Simulation summary

the reaction Mo((CH3)3CN)2(N(CH3)2)2* → Mo((CH3)3CN)2(CH3NCH2)(N(CH3)2)* + H* on Mo(321) precovered with 3.0 N(CH3)2 per nm² (1.67 nm² cell) was studied in harmonic transition-state theory on r2SCAN+rVV10//rev-vdW-DF2 (remark: the same calculation in rev-vdW-DF2 missed its lab check on clean surfaces' barriers; any barrier to entering the layer is left out; may be too fast, as any rise to the separated fragments isn't counted; further bonds break past the saddle), where its log10 of the reactive sticking probability at 300 °C, assuming no blocking by the layer equals -8.6.

Within HSE, interstitial-type O defect near the boundary of non-crystalline Hf0.5Zr0.5O2 on non-crystalline SiO2 (z = 5.8 Å into a-Hf0.5Zr0.5O2 (z = 0 at interface 2), nearest bonded atoms 2 O at q = +2, 1 Hf and 2 Zr at q = -2) (remark: one site in one model; a metastable level; its depth differs with its charge; this method missed its lab check) is found to have a Fermi level above the amorphous Hf0.5Zr0.5O2 VBM at which charge states +2 and +1 have equal formation energy of 1.44 eV, a conduction band minimum of amorphous Hf0.5Zr0.5O2 minus the (+2/+1) charge transition level of 3.87 eV, a Fermi level above the amorphous SiO2 VBM at which charge states +2 and +1 have equal formation energy of 2.02 eV, a conduction band minimum of amorphous SiO2 minus the (+2/+1) charge transition level of 5.45 eV, a Fermi level above the amorphous Hf0.5Zr0.5O2 VBM at which charge states 0 and -1 have equal formation energy of 2.49 eV and a conduction band minimum of amorphous Hf0.5Zr0.5O2 minus the (0/-1) charge transition level of 2.82 eV.

An O atom (bonded to 3 Ga; to 3 Ga and 1 Zn without the defect; 3.93 Å from the defect) at an O vacancy with one H 2.4 Å away (charge -1; as H on metal; the missing O was bonded to 3 Ga; the metals nearest to the vacant site are Ga at 1.4 Å, Zn at 2.0 Å, Ga at 2.3 Å, Zn at 3.0 Å and Ga at 3.2 Å) in amorphous multicomponent oxide with In, Ga and Zn cations in a mole ratio of 1:2:1 was studied in r²SCAN (remark: not checked against measurements; a learned potential made the glass; metals trap two of the electrons, and in HSE06 such forms are almost never as stable as charge +1; without the cell's charged background, about 0.2 eV higher per unit of positive charge; with the core hole its sign may differ), where its initial-state O 1s core-level shift (CLS) from the mean O binding energy in the defect-free film equals -0.08 eV and its O 1s binding energy shift in the initial-state approximation, relative to the same atom without the defect equals 0.14 eV.

Vacancy-assisted Li migration in TiB2 in P6/mmm (substitutional on the Ti site, paired with V_Ti) was studied in r²SCAN (remark: this method missed its lab check; may not be converged with the cell's size), where its diffusion activation energy at constant vacancy concentration equals 5.43 eV.